* HF/HCl-driven Si-O bond-breaking step of Si(OH)2-O within the strained SiO2 model ring Si(OH)2O(SiH2O), in water, 1 M pre-complexed etchant, +3 explicit H2O, associative route: ωB97M-V/SMD//B3LYP-D4 (remark: this method missed its lab check) gas-phase electronic contribution to the activation free energy at 25 °C -64.0 kJ mol⁻¹, ΔΔG‡_solv (continuum model, 25 °C) 28.9 kJ mol⁻¹, zero-point correction to the Gibbs free energy barrier at 25 °C 9.5 kJ mol⁻¹, thermal enthalpy contribution to the Gibbs free energy of activation at 25 °C -0.1 kJ mol⁻¹, entropy correction (-TΔS) to the Gibbs activation energy at 25 °C 53.0 kJ mol⁻¹
* oxidation of the Ge–Ge bond in the germanium cluster model Ge(OH)F2–GeH3 by HO2⁻ in aqueous solution, stepwise oxidative pathway, 1 M etchant, 3 added explicit waters: ωB97M-V/SMD//B3LYP-D4 (remark: this method missed its lab check; B3LYP-D4 and ωB97M-V disagree, so the saddle may be misplaced; probably too high, as this functional overestimates saddles with a long O-O bond; ωB97M-V's barriers for Ge and SiGe are far above those from measured etch rates) gas-phase electronic contribution to the activation free energy at 25 °C 104.0 kJ mol⁻¹, ΔΔG‡_solv (continuum model, 25 °C) -4.5 kJ mol⁻¹, zero-point correction to the Gibbs free energy barrier at 25 °C -8.5 kJ mol⁻¹, thermal enthalpy contribution to the Gibbs free energy of activation at 25 °C 0.7 kJ mol⁻¹, entropy correction (-TΔS) to the Gibbs activation energy at 25 °C -2.6 kJ mol⁻¹